With r2SCAN, we obtain for BaPPt2 [Fddd, orthorhombic] an a of 7.423 angstrom, a b of 7.425 angstrom, a c-axis lattice parameter of 15.19 angstrom, a density of 8.861 g/cm3, an average distance from each atom to its closest neighbor of 2.605 angstrom and an average distance between P and its 4 nearest neighbours of 2.308 angstrom.
Calculations on Pd substituting for Cu (Pd_{Cu}) in CuNi2Zn5 [I4/mmm, tetragonal] (1 in 4) with PBEsol yield a density of states N(E) averaged over approximately EF ± 0.4 eV of 0.406 states/eV per atom.
With AM05, we obtain for the (11-20) surface of In3Ni2 [P-3m1, trigonal] (8.7 Å film) a work function φ of 4.1 eV.
With RS-DDH, we obtain for tetragonal HfO3Sr [I4/mcm, tetragonal] a calculated largest Eg near the Fermi energy of 6.267 eV and a calculated ε(lowest unoccupied) − ε(highest occupied) of 6.267 eV. When HfO3Sr (cubic perovskite, Pm-3m) is measured, the band gap is 6.1 eV.
Calculations on a neutral Tl-on-Mo antisite (5-fold site) in TlMo2O2Cl7 [P-1] (24-atom cell, from the pure elements) with HSE06 (remark: doubtful: it includes the strain energy of another functional's geometry) yield an E_form of 6.2 eV.
With r2SCAN, we obtain for the (100) surface of Ag2S3 [Fdd2, orthorhombic] (9.0 Å film) a surface energy per unit area of 0.4 J/m^2.
With r2SCAN, we obtain for AlCuNbNi [I-4m2, tetragonal] a density of 7.432 g/cm3, an average distance from each atom to its closest neighbor of 2.599 angstrom and an average distance between Nb and its 8 nearest neighbours of 2.600 angstrom.
Calculations on neutral Pt on the Pd site (Pt_{Pd}) in CoPdPtV [I-4m2, tetragonal] (32-atom cell) with optB88-vdW (remark: doubtful) yield a density of states N(E) averaged over approximately EF ± 0.4 eV of 1.085 states/eV per atom, a degree of spin polarisation around EF of -41.35 %, a total magnetization of the cell of 3.632 Bohr magnetons and a maximum local spin moment of 1.153 Bohr magnetons.